Computed values

Zr₂PbBaO₆ (space group P4/mmm), at 3 GPa by PBEsol => ΔV/V0 -1.719 %
TeMoO6 (space group P4/mmm), at 1.5 GPa by PBEsol => ΔV/V0 -0.785 %
HfTi2NiSi4 (space group Pm), at 10 GPa by PBEsol => ΔV/V0 -7.192 %
In₂PI (space group R3m), at 1 GPa by PBE+D3(BJ) => ΔV/V0 -4.187 %